Simulation summary

Task: estimate the r²SCAN+rVV10 result for Ca5Sb3F (I4/mcm).
Answer: mean Ca Bader volume 15.2 Å^3, mean Sb Bader volume 51.7 Å^3 and mean F Bader volume 15.5 Å^3